First-principles data

Within r²SCAN+rVV10, the band of the Si-O stretch of OH bonded to Ru and Si (one mode per cell) at the reacting site after the step O-H* + Ru(EtCp)(dmpd) → O-Ru(dmpd)* + EtCpH (dmpd = 2,4-dimethylpentadienyl) on OH-terminated α-cristobalite SiO2(101) with 4.9 single Si-OH groups per nm² (A_cell = 1.6 nm²) (remark: such values missed their lab check in r2SCAN+rVV10; the product may have lower forms) is found to have an ω_harm of 868 cm⁻¹ and a ν̃_harm with H replaced by ²H of 870 cm⁻¹.